crystal  symmetry  system  theory  calculated Eg^dir [eV]  observed
MoSeTe  -  isolated sheet, in-plane εxx = εyy = -1.2%  HSE06@PBE  2.119  -
Ge2Sc2Se5  No. 164  -  r²SCAN+rVV10  0.960  -
YScAlN3  Cm  +3% uniaxial strain along [010]  MS2  1.236  -
rock salt lithium bromide  No. 225  P = 0.5 GPa  GW (G₀W₀@PBE)  7.243  LiBr (NaCl structure, Fm-3m) at ambient pressure: band gap = 7.6 eV